polar orthorhombic (Pca21) ZrO2 with N on 3.12% of the anion sites and compensating vacancies on 1.56% of the O sites, clamped to the polar phase's (111) plane at -2% biaxial strain, in its own lowest orientation, Zr32O61N2 cell by r2SCAN+rVV10 (remark: not checked against measurements) -> shortest lattice parameter of the pseudocubic cell 5.041 Å, pseudocubic lattice parameter bpc, with apc ≤ bpc ≤ cpc 5.070 Å, longest pseudocubic lattice parameter 5.221 Å
interstitial C at the asymmetric 35.4° grain boundary (1 -4 1)/(-11 -4 5) (Σ27) in fcc Ir, site ranked 3 of 148 from the most stable by a learned potential, 1.06 solute atoms per nm² by PBEsol with spin–orbit coupling + Landauer transport (remark: the same calculation in r2SCAN missed its lab check on pure metals' clean boundaries; the solute changed the boundary's structure) -> additional specific resistance due to the solute 0.044 fΩ m², specific resistance 0.692 fΩ m², 1 − T̄ for electrons incident from the (1 4̄ 1) grain (T̄ = mean transmission probability) 57.4 %, 1 − T̄ for electrons incident from the (1̄1 4̄ 5) grain (T̄ = mean transmission probability) 57.1 %, Landauer conductance divided by cross-sectional area 0.8264 ×10¹⁵ S/m²
[Rh(H₂O)₆]³⁺(aq) + C₂H₇NO(aq) ⇌ [Rh(C₂H₇NO)(H₂O)₄]³⁺(aq) + 2 H₂O, ligand, in any protonation state: ethanolamine by PBE0-D3(BJ)/SMD//B3LYP-D4 with no outer waters (remark: the same calculation in ωB97M-V/SMD missed its lab check; the method's mean absolute error on like measurements is 10.0 log units; a structure keeps a stray imaginary mode) -> log10 of the association constant at 25 °C 19.3
amorphous indium-gallium oxide (2:1 In:Ga), O atom (bonded to 2 In and 1 Ga at 1.85 to 2.12 Å), quenched, defect-free, sample ID 5 by r2SCAN with semicore states (remark: such values missed their lab check; a learned potential made the glass) -> ¹⁷O quadrupole coupling C_Q (eQV_zz/h) 5.56 MHz
4H-SiC in No. 186, complex of substitutional Al on the Si site and substitutional Al on the Si site, 4H polytype, charge 0, spin 1, on the quasi-cubic site of Si and the quasi-cubic site of Si, about Cs symmetry, nucleus: Al with 4 C at 1.96 to 2.00 Å, part of the defect, 1.99 Å from the atom with the most spin, mean of 2 alike by r2SCAN on HSE06 geometries (remark: the ground state is unsure; probably depends on the cell's size) -> ²⁷Al CQ 3.94 MHz, net unpaired spin inside the atomic Voronoi polyhedron 0.025 electrons
fluorine in-diffusion at Rh(100), adsorbed fluorine at 10.4 atoms per nm² (6 per cell), only the most loosely bound atom below the surface, moving from its most favorable site at most 2.15 Å deep to the most favorable one between 2.15 and 4.3 Å deep by BEEF-vdW on rescaled rev-vdW-DF2 geometries (remark: not checked against measurements; metastable, as a structure with another adatom moved lies lower; the saddle leads to a state with a displaced host atom; the saddle leads to a state with another adatom moved; not the effective barrier, as the route passes a lower minimum that would trap the atom) -> saddle-point energy relative to the initial site, ZPE not included 2.44 eV
gas-phase abstraction Ru(MeCp)2 + O → Ru(cyclo[C(CH2)CHCHCHCH])(MeCp) + OH by transition-state theory with Eckart tunneling on PBE0-D3(BJ)//ωB97X-D3(BJ) (remark: not checked against measurements; a lower saddle may exist) -> log₁₀ of the rate coefficient in cm³ molecule⁻¹ s⁻¹ at 100 °C in the high-pressure limit -10.3, log₁₀ of the rate coefficient in cm³ molecule⁻¹ s⁻¹ at 200 °C in the high-pressure limit -10.6, log₁₀ of the rate coefficient in cm³ molecule⁻¹ s⁻¹ at 300 °C in the high-pressure limit -10.8, log₁₀ of the rate coefficient in cm³ molecule⁻¹ s⁻¹ at 400 °C in the high-pressure limit -10.9
SiF₂CH₃(ads) → SiFCH₃(ads) + F(ads) on clean Si-terminated ZrSi₂(021), axes c < a < b by optB88-vdW//rev-vdW-DF2 (remark: not checked against measurements) -> ΔEr (each adsorbed species calculated separately) 0.17 eV
MgZnSe₂ in No. 115, substitutional Au on the Mg site, ordered alloy, under the most favorable growth conditions for the defect, Δμ_Au = 0 eV and Δμ_Mg = -2.77 eV relative to the elemental phases by r2SCAN+rVV10 with HSE06 band edges + a polaron self-interaction correction (remark: not checked against measurements) -> formation energy (charge 0, Fermi level at VBM) 1.04 eV
otherwise H-terminated Si(110), band of the antisymmetric Si-H stretch of SiH3 bonded to Ge (one mode per cell) at the reacting site after the step Si2H6(g) → SiH3* + SiH3* (at two bonded surface atoms (bare Si and bare Ge)), cell covering 1.3 square nanometres by GGA-PBEsol (remark: not checked against measurements; the product may have lower forms) -> absolute IR intensity A per cell (E-field perpendicular to the surface) 1.8 km/mol
tetragonal SrTiO₃ in No. 140, substitutional Ir on the Ti site, q = +1, S = 1, approximate C1 symmetry by PBEsol on HSE06 geometries (remark: some of the distortion may be the host's own) -> total spin-up minus spin-down population of the Ir atoms 0.98 electrons, total spin-up minus spin-down population of the O atoms 0.96 electrons, total spin-up minus spin-down population of the Sr atoms 0.03 electrons, total spin-up minus spin-down population of the Ti atoms 0.04 electrons
BN in No. 216, B self-interstitial, charge +1, D2d symmetry, local vibrational mode: the highest of 2, mainly a stretch of B-B by PBEsol at r2SCAN's lattice -> harmonic frequency 1674 cm-1
a shorted capacitor of polar (Pca21) Hf0.5Zr0.5O2 (111) between Pt(111) electrodes, 6 cation planes thick, ordered alloy, fcc Pt strained to fit the film, abrupt single-domain model, polarization counted from cubic fluorite, with Nb in place of all the outermost cations and 1/2 O added for each outermost cation at its top interface, polarized toward the top interface by LDA on r2SCAN+rVV10 geometries (remark: not checked against measurements; an electrode reconstructed; rough, as the potential in the film isn't linear; the film became distorted at an interface; an electrode reconstructed in the reference capacitor) -> n-type Schottky barrier shift at the top interface with respect to the stoichiometric case -0.40 eV
the aqueous cleavage of the Ge-O bond of GeF3-OSi(OH)3 (a cluster model of a silicate of Ge) by HF, 3 further explicit waters, etchant at 1 mol/L, an alternative to the lowest path found, associative path by ωB97M-V/C-PCM//B3LYP-D4 (remark: this method missed its lab check; rough, as a constrained structure stands in for a saddle) -> largest free energy barrier at 25 °C measured from the reactants or any preceding minimum 53.9 kJ/mol
bilayer of a-HfO₂ on top of a-In₃GaZn₂O₈, O atom (bonded to 3 Hf at 2.04 to 2.31 Å; 5.0 Å from the defect's centre; 4.2 Å into the amorphous HfO2 from the interface) at an O vacancy (charge 0; 0.4 Å into the amorphous HfO2 from the interface) in a stack by HSE06 ΔSCF (remark: atoms' shifts narrowly missed their lab check; one small model of the interface) -> O 1s core-level shift with respect to the mean binding energy in the interior of a-HfO₂ without the defect -0.16 eV
zinc-blende SiGe in No. 216, complex of substitutional P on the Ge site and an O interstitial defect, an ordered alloy, charge 0, spin 1/2, about Cs symmetry, nucleus: Si with 4 Ge at 2.40 to 2.41 Å, 5.94 Å from the atom with the most spin, mean of 2 alike by HSE (remark: this charge is never the stable one; probably depends on the cell's size; sensitive to the k-mesh; the isotropic part lacks core polarization) -> weakest principal silicon-29 hyperfine coupling -19.5 MHz, ²⁹Si A-tensor principal component of second-largest magnitude -20.6 MHz, ²⁹Si A-tensor eigenvalue of greatest magnitude -22.8 MHz
α-quartz SiO2 in P3221, S on O's site next to Sn on Si's site, net spin 0 μB at charge +2 and 1 μB at charge +1, in a metastable form at charge +2 by r²SCAN (remark: it has rearranged away from the named sites; one charge is never the lowest (negative U); one charge would lose its carrier to a band) -> ΔQ (+2/+1) 14.45 amu^½ Å, max. atomic displacement, +2/+1 1.03 Å
Ge dangling-bond defect (three Si nearest neighbors) near the interface of SiO₂ with (001)-oriented relaxed Si₀.₇₅Ge₀.₂₅, 0.5 Å into the Si0.75Ge0.25 from interface 2, total charge 0, reaction: Ge• + HF → Ge-F + H by r2SCAN+rVV10 + transition-state theory with a kT/h prefactor (remark: one path at one site in one model; the released atom ends up bonded, not free; not checked against measurements) -> log10(kf/s⁻¹) with zero-point energy correction at 125 °C -1.4, log10(kf/s⁻¹) with zero-point energy correction at 400 °C 4.7
reaction H2* + Cl* → HCl* + H* on Al/Cu-terminated θ-CuAl2(101) by RPBE//rev-vdW-DF2 -> energy barrier measured from the isolated adsorbed reactants 1.34 eV
β-Si3N4(0001) with 6.0 NH2 and 6.0 NH per nm², band of the bend of NH bonded to two Si (mixed with the antisymmetric Si-N stretch of NH bonded to two Si; the higher in wavenumber of 2 such; one mode per cell) at the reacting site before the step N-H* + N-HfCl3* → (N)2HfCl2* + HCl (earlier: HfCl4 binds at N-H and loses Cl as HCl), 1.5 nm² cell by r2SCAN+rVV10 (remark: such values missed their lab check in r2SCAN+rVV10) -> harmonic vibrational frequency 1171 cm-1, harmonic wavenumber after deuteration (H → D) 1011 cm-1
a-InGaZnO₄ obtained at a quenching rate of 3 K ps⁻¹, O atom (neighbours Ga at 1.90 Å (which has 4 O), Ga at 2.02 Å (5 O), In at 2.03 Å (4 O), Zn at 2.36 Å (5 O)), no defects, quench #5, broadening = 1 eV, energy calibrated to expt. ZnO peak by LAK with a full core hole on r2SCAN geometries (remark: not checked against measurements; a learned potential made the glass) -> X-ray absorption cross-section σ at O K-edge peak 1 of 2 1.09 Mb, cross section at the 2nd of 2 maxima in the O K-edge NEXAFS 0.55 Mb
zinc-blende BAs, substitutional Sc on the B site, ground-state configuration in each charge state by HSE (remark: not checked against measurements) -> ΔV_rel (q = +1, EF = EV) 20.1 Å3, trace of the relaxation volume tensor for q = +1, EF at the CBM 19.0 Å3, dE_f/dε_∥ ((001) biaxial strain, tension positive, charge state +1, EF = E_VBM) -278 meV/%, minimum ∂E_form/∂ε over orientations, uniaxial tension along [110] with lateral relaxation, charge state +1, Fermi level at Ev -190 meV/%, formation energy change per unit tensile strain under [110] uniaxial stress, highest value over orientations, q = +1, EF at the valence band maximum -83 meV/%
amorphous gallium-zinc oxide (2:1 Ga:Zn), O atom (bonded to 1 Ga and 3 Zn at 1.93 to 2.09 Å), quenched, defect-free, sample ID 8 by LAK on r2SCAN geometries (remark: such values missed their lab check; a learned potential made the glass) -> ¹⁷O quadrupole coupling C_Q (eQV_zz/h) -1.28 MHz
F atom loss from gaseous CF₃CHFCF₃ to form CF₃CHFCF₂, parent molecule: 1,1,1,2,3,3,3-heptafluoropropane by CCSD(T)//ωB97X-D3(BJ) (remark: not checked against measurements) -> BDE(0 K) 5.32 eV